Computed values

We ran B3PW91 on Te substituting for S (3-fold site) in Al2S3 in I41md (1 in 24) and found that its calculated largest gap near E<sub>F</sub> is 4.130 eV and its calculated energy of the lowest unoccupied state relative to the highest occupied state is 4.130 eV. In experiments on undoped Al2S3 (α, P61), the band gap is 4.1 eV (300 K).

We ran GFN1-xTB (tight binding) on monoclinic Ag<sub>3</sub>BrI<sub>2</sub> in Cm, no. 8 and found that its calculated largest gap near E<sub>F</sub> is 2.626 eV and its calculated energy of the lowest unoccupied state relative to the highest occupied state is 2.626 eV.

When Se at the Br position (Se<sub>Br</sub>) in trigonal Ba<sub>2</sub>H<sub>3</sub>Br in P-3m1, no. 164 (1 out of 9) is calculated with HSE06 (remark: doubtful: the k-mesh, or the interpolation on it, may be too coarse), the calculated largest gap near E<sub>F</sub> is 2.748 eV, the total spin magnetic moment of the cell is 1 Bohr magnetons and the maximum atom-resolved spin moment is 0.041 Bohr magnetons.

We ran B1WC on monoclinic ordered Rb<sub>0.5</sub>K<sub>0.5</sub>FeSe<sub>2</sub> in C2, no. 5 and found that its calculated largest gap near E<sub>F</sub> is 1.919 eV, its calculated energy of the lowest unoccupied state relative to the highest occupied state is 1.919 eV and its maximum atom-resolved spin moment is 3.457 Bohr magnetons.

We ran DSH on the neutral Si vacancy (V<sub>Si</sub>) in tetragonal Ga<sub>2</sub>CaSiN<sub>4</sub> in I-42m, no. 121 (32-site supercell) and found that its calculated largest gap near E<sub>F</sub> is 2.151 eV, its calculated energy of the lowest unoccupied state relative to the highest occupied state is 2.151 eV, its total spin magnetic moment of the cell is 4 Bohr magnetons and its maximum atom-resolved spin moment is 0.742 Bohr magnetons.

When In8P3As5 in R3m is calculated with mBEEF, the calculated largest gap near E<sub>F</sub> is 0.305 eV and the calculated energy of the lowest unoccupied state relative to the highest occupied state is 0.305 eV.

When Bi at the Sn position (Bi<sub>Sn</sub>) in monoclinic ZrSn<sub>2</sub>F<sub>8</sub> in C2/m, no. 12 (1 out of 6) is calculated with HSE06 (remark: doubtful), the calculated largest gap near E<sub>F</sub> is 2.194 eV.

When the neutral Te vacancy (V<sub>Te</sub>) in a sheet of PtTeCl<sub>2</sub> (32-site supercell) is calculated with PBEsol, the calculated largest gap near E<sub>F</sub> is 1.510 eV and the calculated energy of the lowest unoccupied state relative to the highest occupied state is 1.510 eV.

When In at the Ge position (In<sub>Ge</sub>) in tetragonal ordered Sn<sub>0.5</sub>Ge<sub>2</sub>Si<sub>0.5</sub>N<sub>4</sub> in I-4, no. 82 (1 out of 8) is calculated with PBEsol, the calculated largest gap near E<sub>F</sub> is 1.218 eV and the calculated energy of the lowest unoccupied state relative to the highest occupied state is 0.000 eV.

When the neutral Fe vacancy (V<sub>Fe</sub>) (site 1 of 2) in triclinic FeZnPO<sub>5</sub> in P-1, no. 2 (32-site supercell) is calculated with HSE06, the calculated largest gap near E<sub>F</sub> is 1.917 eV, the calculated energy of the lowest unoccupied state relative to the highest occupied state is 1.917 eV, the total spin magnetic moment of the cell is 4 Bohr magnetons and the maximum atom-resolved spin moment is 3.483 Bohr magnetons.

We ran HISS+SOC on the neutral Sn vacancy (V<sub>Sn</sub>) in a sheet of PtSnS<sub>2</sub>Se<sub>2</sub> (36-site supercell) and found that its calculated largest gap near E<sub>F</sub> is 1.132 eV and its calculated energy of the lowest unoccupied state relative to the highest occupied state is 1.132 eV.

We ran HISS on Ge at the Bi position (Ge<sub>Bi</sub>) in rhombohedral AlBiF<sub>6</sub> in R-3, no. 148 (1 out of 4) and found that its calculated largest gap near E<sub>F</sub> is 3.249 eV, its calculated energy of the lowest unoccupied state relative to the highest occupied state is 2.502 eV, its total spin magnetic moment of the cell is 1 Bohr magnetons and its maximum atom-resolved spin moment is 0.377 Bohr magnetons.

We ran LDA on the neutral Sc vacancy (V<sub>Sc</sub>) (6-fold site) in monoclinic Sc<sub>5</sub>NCl<sub>8</sub> in C2/m, no. 12 (28-site supercell) and found that its calculated largest gap near E<sub>F</sub> is 1.542 eV and its calculated energy of the lowest unoccupied state relative to the highest occupied state is 0.000 eV.

When rhombohedral ordered Hg<sub>0.25</sub>Zn<sub>0.75</sub>S<sub>0.625</sub>Se<sub>0.375</sub> in R3m, no. 160 is calculated with r²SCAN, the calculated largest gap near E<sub>F</sub> is 0.243 eV and the calculated energy of the lowest unoccupied state relative to the highest occupied state is 0.243 eV.

When Se at the Te position (Se<sub>Te</sub>) (site 5 of 5) in monoclinic ordered BiSbS<sub>0.5</sub>Te<sub>2.5</sub> in Cm, no. 8 (1 out of 15) is calculated with PBE0, the calculated largest gap near E<sub>F</sub> is 1.422 eV and the calculated energy of the lowest unoccupied state relative to the highest occupied state is 1.422 eV.

When Se at the P position (Se<sub>P</sub>) (next to 1 B) in trigonal Al<sub>2</sub>BP<sub>2</sub>As in P3m1, no. 156 (1 out of 18) is calculated with rSCAN, the calculated largest gap near E<sub>F</sub> is 1.368 eV and the calculated energy of the lowest unoccupied state relative to the highest occupied state is 0.000 eV.